[rev-vdW-DF2] orthorhombic Sn2ZnF6 (Immm, no. 71) (remark: doubtful): hole effective mass (harmonic mean over directions) = 3.578 m0
[SevenNet-l3i5 (machine-learned potential)] CePtGa3 (I-4m2): mean atomic volume = 19.3 Å³ per atom
[GGA-PBEsol] Zr2Sn2SSe7, sheet: unit-cell parameter a = 7.401 Å, unit-cell parameter b = 13.29 Å, average nearest-neighbor distance ⟨dNN⟩ = 2.635 Å, out-of-plane distance between the outermost atoms = 3.254 Å, smallest first-neighbour distance of sulfur = 2.519 Å, longest S–X distance (X = first-shell neighbor) = 2.598 Å
[GGA-PBE] trigonal SnGeSi2S8 (P3, no. 143): E_f = -0.24 eV atom⁻¹